DFT results

hybrid DFT (HSE06) run on wurtzite BeO, Hᵢ migration, path: the lowest for long-range travel within one plane, charge +1 (remark: a rival form or path lies close; not checked against measurements) finished: volume of migration, defined as +∂E_m/∂p = -1.6 Å^3, biaxial strain sensitivity of the activation energy for migration, (001) plane, tension positive = 28 meV/%, (∂E_m/∂ε)_min over orientations, uniaxial stress along [100], tension positive = -10 meV/%, largest (most positive) strain coefficient of the migration energy among orientations, under uniaxial tension along [100] = 52 meV/%
hybrid DFT (HSE06) run on CuAu-type InGaAs₂, Mgᵢ migration, an ordered alloy, path: the lowest for long-range travel within one plane, charge +2 (remark: a rival form or path lies close; not checked against measurements) finished: volume of migration, defined as +∂E_m/∂p = 3.2 Å^3, biaxial strain sensitivity of the activation energy for migration, (001) plane, tension positive = -18 meV/%, lowest slope of migration energy versus tensile strain among orientations, uniaxial stress along [100] (tetragonal axes) = -15 meV/%, max. dE_m/dε over orientations (uniaxial stress ∥ [100], tetragonal cell, tensile ε > 0) = -2 meV/%
hybrid DFT (HSE06) run on wurtzite AlN (P63mc), Mg migration by the vacancy mechanism, path: the lowest for long-range travel within one plane, on Al's site, paired with a vacancy of Al, charge -4 (remark: the pair may not be bound; a rival form or path lies close; not checked against measurements) finished: volume of migration, defined as +∂E_m/∂p = -2.2 Å^3, biaxial strain sensitivity of the activation energy for migration, (001) plane, tension positive = 89 meV/%, (∂E_m/∂ε)_min over orientations, uniaxial stress along [100], tension positive = -38 meV/%, largest (most positive) strain coefficient of the migration energy among orientations, under uniaxial tension along [100] = 132 meV/%
RPBE run on Nb (Im-3m), Zn migration by the vacancy mechanism, path: the lowest for long-range travel, on Nb's site, paired with a vacancy of Nb (remark: an unconfirmed saddle; the same calculation in PBEsol missed its lab check) finished: volume of migration, defined as +∂E_m/∂p = 2.2 Å^3, minimum ∂E_m/∂ε_biax over orientations, (110) plane, tensile strain positive = -55 meV/%, maximum ∂E_m/∂ε_biax over orientations, (110) plane, tensile strain positive = 32 meV/%, strain derivative of the migration barrier for uniaxial stress along [100] (tensile strain positive) = -7 meV/%
DFT (r2SCAN) run on C54-TiSi₂, vacancy-mediated Au diffusion on the Ti sublattice, path: the lowest for long-range travel along one line (remark: a rival form or path lies close; not checked against measurements) finished: volume of migration, defined as +∂E_m/∂p = 8.8 Å^3, biaxial strain sensitivity of the activation energy for migration, (001) plane, tension positive = -127 meV/%, strain derivative of the migration barrier for uniaxial stress along [100] (tensile strain positive) = -70 meV/%
RPBE run on Au, vacancy-mediated Mn diffusion on the Au sublattice, path: the lowest for long-range travel (remark: a rival form or path lies close; the same calculation in PBEsol missed its lab check) finished: volume of migration, defined as +∂E_m/∂p = 3.6 Å^3, minimum ∂E_m/∂ε_biax over orientations, (111) plane, tensile strain positive = -19 meV/%, maximum ∂E_m/∂ε_biax over orientations, (111) plane, tensile strain positive = -13 meV/%, (∂E_m/∂ε)_min over orientations, uniaxial stress along [100], tension positive = -43 meV/%, largest (most positive) strain coefficient of the migration energy among orientations, under uniaxial tension along [100] = 18 meV/%
DFT (PBEsol) run on InP (indium phosphide), vacancy-mediated Ga diffusion on the In sublattice, path: the lowest for long-range travel, charge -3 (remark: the same calculation in r2SCAN missed its lab check) finished: volume of migration, defined as +∂E_m/∂p = 0.0 Å^3, minimum ∂E_m/∂ε_biax over orientations, (001) plane, tensile strain positive = -48 meV/%, maximum ∂E_m/∂ε_biax over orientations, (001) plane, tensile strain positive = 95 meV/%, (∂E_m/∂ε)_min over orientations, uniaxial stress along [110], tension positive = -25 meV/%, largest (most positive) strain coefficient of the migration energy among orientations, under uniaxial tension along [110] = 57 meV/%
hybrid DFT (HSE06) run on monoclinic HfO2 (P21/c), Cr migration by the interstitial mechanism, path: the lowest for long-range travel along one line, charge +3 (remark: a rival form or path lies close; not checked against measurements) finished: volume of migration, defined as +∂E_m/∂p = 8.0 Å^3
DFT (PBEsol) run on sapphire (Al₂O₃), Znᵢ migration, path: the lowest for long-range travel, charge +2 (remark: a rival form or path lies close; not checked against measurements) finished: volume of migration, defined as +∂E_m/∂p = 9.1 Å^3, biaxial strain sensitivity of the activation energy for migration, (001) plane, tension positive = 16 meV/%, (∂E_m/∂ε)_min over orientations, uniaxial stress along [100], tension positive = -16 meV/%, largest (most positive) strain coefficient of the migration energy among orientations, under uniaxial tension along [100] = 24 meV/%
hybrid DFT (HSE06) run on GaP (gallium phosphide), Clᵢ migration, path: the lowest for long-range travel, charge +1 (remark: a rival form or path lies close; not checked against measurements) finished: volume of migration, defined as +∂E_m/∂p = 3.1 Å^3, minimum ∂E_m/∂ε_biax over orientations, (001) plane, tensile strain positive = -45 meV/%, maximum ∂E_m/∂ε_biax over orientations, (001) plane, tensile strain positive = 32 meV/%, (∂E_m/∂ε)_min over orientations, uniaxial stress along [110], tension positive = -30 meV/%, largest (most positive) strain coefficient of the migration energy among orientations, under uniaxial tension along [110] = 61 meV/%
DFT (PBEsol) run on Si, Hᵢ migration, path: the lowest for long-range travel, charge -1 (remark: the same calculation in r2SCAN missed its lab check) finished: volume of migration, defined as +∂E_m/∂p = -0.4 Å^3, biaxial strain sensitivity of the activation energy for migration, (001) plane, tension positive = 3 meV/%, (∂E_m/∂ε)_min over orientations, uniaxial stress along [110], tension positive = -30 meV/%, largest (most positive) strain coefficient of the migration energy among orientations, under uniaxial tension along [110] = 32 meV/%
hybrid DFT (HSE06) run on 3C-SiC (F4̄3m), Agᵢ migration, path: the lowest for long-range travel, charge +1 (remark: a rival form or path lies close; not checked against measurements) finished: volume of migration, defined as +∂E_m/∂p = 0.8 Å^3, minimum ∂E_m/∂ε_biax over orientations, (001) plane, tensile strain positive = -27 meV/%, maximum ∂E_m/∂ε_biax over orientations, (001) plane, tensile strain positive = -10 meV/%, (∂E_m/∂ε)_min over orientations, uniaxial stress along [110], tension positive = -147 meV/%, largest (most positive) strain coefficient of the migration energy among orientations, under uniaxial tension along [110] = 118 meV/%